Formula & Symmetry & Theory & Remark & ω$_{max}$(Γ) [cm-1] \\
\hline
CaAgSeCl & #166 & optB88-vdW & doubtful: it relaxed to a cell whose proportions differ from the given one's by over 8%; without LO-TO splitting & 250 \\